Within r²SCAN, Tl2PtF6 (P-3m1, trigonal) is found to have a G-modulus of 11.3 GPa and an E-modulus of 30.4 GPa.
Within r²SCAN, MgMnTiS4 (Imma, orthorhombic) is found to have a G-modulus of 24 GPa and an E-modulus of 66 GPa.
Zr4RuPd (P4/mmm) was studied in r²SCAN, where its G-modulus equals 57 GPa and its E-modulus equals 150 GPa.
AgMg2AlS4 (I-42m, tetragonal) was studied in r2SCAN+rVV10, where its G-modulus equals 21 GPa and its E-modulus equals 56 GPa.
Within r2SCAN+U, 2H-BaNiO3 is found to have a G-modulus of 30 GPa and an E-modulus of 81 GPa.
Within r²SCAN, zircon-type ScVO4 (I41/amd, tetragonal) is found to have a G-modulus of 47 GPa and an E-modulus of 129 GPa.
CuBe2GaTe4 (I-42m, tetragonal) was studied in r2SCAN+rVV10, where its G-modulus equals 34 GPa and its E-modulus equals 86 GPa.
CaAuIn2 (Cmcm, orthorhombic) was studied in r²SCAN, where its G-modulus equals 35 GPa and its E-modulus equals 88 GPa.